antipolar Pbca phase of HfO2 with Sc and W substituted on 6.25% and 3.12% of the cation sites, respectively, zero stress, one Hf29Sc2WO64 special quasirandom structure (SQS)
functional: r2SCAN+rVV10
volume per cation site: 32.73 Å³

layered hexagonal (held flat) ZnO with Li on 16.7% of the cation sites and In on 16.7% of the cation sites, stress-free, one quasi-random Zn32Li8In8O48 cell
functional: r2SCAN+rVV10
volume per cation site: 23.20 Å³
c/a ratio: 1.285

wurtzite AlN with Ca on 8.33% of the cation sites and Ti on 8.33% of the cation sites, (0001) film at -3% biaxial strain, one quasi-random Al40Ca4Ti4N48 cell, lowest unconstrained path found for polarization reversal in 48 formula units
functional: r2SCAN+rVV10
volume per cation site (TS): 21.67 Å³
ratio of lattice constants c/a at the transition state: 1.706
computed E_gap (at the transition state): 2.09 eV

HfO2:In (Pca2₁, 6.25% cation-site substitution, 1.56% of O sites vacant for charge balance), (111) film biaxially strained by 0%, one Hf30In2O63 SQS, P reversal in 32 f.u., lowest path found, path unconstrained
functional: r2SCAN+rVV10
volume per cation site (TS): 33.67 Å³
computed E_gap (at the transition state): 4.06 eV